First-principles data

1. monoclinic RbAgHfS3 (P2_1/m): hybrid DFT (HSE06) theoretical minimum direct band gap 1.90 eV, theoretical band gap including spin-orbit coupling 1.84 eV, theoretical smallest direct gap including spin–orbit coupling (SOC) 1.90 eV
2. orthorhombic PdPt2Cu (Imma): DFT (r2SCAN) C44 94.1 GPa, C55 52.0 GPa, C66 101 GPa